Calculated properties

When a Ga atom (bonded to 5 O; 3.24 Å from the defect) at interstitial H (charge +1; as a hydroxyl; nearest metals Ga at 2.4 Å, Ga at 2.5 Å, Ga at 2.5 Å, Ga at 2.6 Å and Ga at 3.0 Å) in Ga2O3 in the amorphous state is calculated with LAK on r²SCAN geometries (remark: such values missed their lab check; a learned potential made the glass), the quadrupole coupling C_Q of ⁷¹Ga is 15.9 MHz.

We ran HSE06 on r²SCAN geometries on a Ga atom (bonded to 5 O at 1.87 to 2.00 Å) in In-Ga-Zn oxide (amorphous, 1:4:1 metal atomic ratio) (pristine, quenched model 6) (remark: such values missed their lab check; a learned potential made the glass) and found that its quadrupole coupling C_Q of ⁷¹Ga is 9.1 MHz.

We ran DFT (r2SCAN) on a Ga atom (with a share of the trapped electrons; neighbours O at 1.90, 1.91, 1.97 and 2.34 Å; nearest metal Ga at 2.65 Å; 1.53 Å from the defect) at an O vacancy (charge 0; the missing O was bonded to 3 Ga; nearest metals Ga at 1.5 Å, Ga at 1.6 Å, Ga at 2.2 Å, Ga at 3.1 Å and Zn at 3.5 Å) in non-crystalline Ga-Zn oxide of metal composition Ga:Zn = 5:1 (remark: such values missed their lab check; a learned potential made the glass) and found that its quadrupole coupling C_Q of ⁷¹Ga is 19.9 MHz and its field-gradient asymmetry η is 0.60.

We ran DFT (r2SCAN) on a Ga atom (bonded to 4 O at 1.82 to 1.87 Å) (the 2nd highest in coupling of 3 such) in amorphous In-Ga oxide (In:Ga = 1:5) (defect-free, quenched sample 4) (remark: such values missed their lab check; a learned potential made the glass) and found that its quadrupole coupling C_Q of ⁷¹Ga is 16.3 MHz and its field-gradient asymmetry η is 0.71.

When a Ga atom (bonded to 4 O at 1.81 to 1.86 Å) in non-crystalline Ga-Zn oxide of metal composition Ga:Zn = 2:1 (pristine, quenched model 8) is calculated with HSE06 on r²SCAN geometries (remark: such values missed their lab check; a learned potential made the glass; the sign means little, as η is near 1), the quadrupole coupling C_Q of ⁷¹Ga is 9.9 MHz.

When a Ga atom (bonded to 4 O; 2.30 Å from the defect) at an O vacancy holding two H (charge 0; as two H on metals; the missing O was bonded to 2 In and 1 Ga; nearest metals Ga at 1.9 Å, Ga at 2.7 Å, In at 2.9 Å, Ga at 3.2 Å and In at 3.3 Å) in non-crystalline In-Ga oxide of metal composition In:Ga = 1:2 is calculated with LAK on r²SCAN geometries (remark: such values missed their lab check; a learned potential made the glass), the quadrupole coupling C_Q of ⁷¹Ga is 21.0 MHz.

When a Ga atom (bonded to 4 O; 1.92 Å from the defect) at an O vacancy (charge +2; the missing O was bonded to 1 Ga and 2 Zn; nearest metals Ga at 1.9 Å, Zn at 2.6 Å, Zn at 3.0 Å, Ga at 3.0 Å and Zn at 3.6 Å) in amorphous Ga-Zn oxide (Ga:Zn = 1:2) is calculated with DFT (r2SCAN) (remark: such values missed their lab check; a learned potential made the glass), the quadrupole coupling C_Q of ⁷¹Ga is 25.1 MHz and the field-gradient asymmetry η is 0.42.

We ran LAK on r²SCAN geometries on a Ga atom (bonded to 5 O; 3.91 Å from the defect) at an O vacancy with one H 2.0 Å away (charge -1; as H on metal; the missing O was bonded to 1 In and 2 Ga; the metals nearest to the vacant site are In at 1.5 Å, Ga at 2.0 Å, Ga at 2.6 Å, Zn at 3.3 Å and Ga at 3.4 Å) in In-Ga-Zn oxide (amorphous, 2:3:1 metal atomic ratio) (remark: such values missed their lab check; a learned potential made the glass; it may ionize in a larger cell; metals trap two of the electrons, and in HSE06 such forms are almost never as stable as charge +1) and found that its quadrupole coupling C_Q of ⁷¹Ga is 17.3 MHz.